| Formula | Symmetry | Theory | Remark | Mixing energy relative to HfZrTiNi4As4 and HfZrTiNi4P4 in the Pm structure [meV atom⁻¹] |
|---|---|---|---|---|
| Ni4TiZrHfAs3P | Pm | LDA | doubtful: it includes the strain energy of another functional's geometry | 4.673 |
| Ni4TiZrHfAs2P2 | Pm | BEEF-vdW | doubtful: it includes the strain energy of another functional's geometry | -15.23 |